Simulation summary

optB86b-vdW on r2SCAN geometries gives dissolved Al in RuTi (space group Pm-3m) (rich limits set by the pure elements or spontaneous vacancies, ignoring other compounds) (remark: the same calculation in r2SCAN missed its lab check; this route is in doubt) a Ru-rich equilibrium activation enthalpy of diffusion via V_Ru, with its most stable site as the zero of energy of 9.61 eV, a Ru-rich equilibrium activation enthalpy of diffusion via V_Ti, with its most stable site as the zero of energy of 4.74 eV, a Ti-rich equilibrium activation enthalpy of diffusion via V_Ru, with its most stable site as the zero of energy of 5.20 eV and a Ti-rich equilibrium activation enthalpy of diffusion via V_Ti, with its most stable site as the zero of energy of 6.44 eV.
DFT-r2SCAN predicts that Li impurity in AlRu (space group Pm-3m, No. 221) (chemical potentials bounded by the elemental phases or spontaneous vacancy formation, competing compounds not considered) (remark: this method missed its lab check; this route is in doubt) has a Ru-rich equilibrium activation enthalpy of diffusion via V_Ru, with its most stable site as the zero of energy of 3.78 eV, a Ru-rich equilibrium activation enthalpy of diffusion via V_Al, with its most stable site as the zero of energy of 6.01 eV, an Al-rich equilibrium activation enthalpy of diffusion via V_Ru, with its most stable site as the zero of energy of 2.36 eV and an Al-rich equilibrium activation enthalpy of diffusion via V_Al, with its most stable site as the zero of energy of 10.28 eV.